GeAsS (C2/m) by r²SCAN+D4 → volumetric mass density 3.96 g/cm³
Nb2N3 (P-4m2) by linear response in PBEsol → λ 0.58
NbI4Br (Pmmn) by r²SCAN+rVV10 → ΔEf -0.55 eV/atom
CdGeTeO6 (P312) by DFT-HSE06 → ΔEf -1.30 eV/atom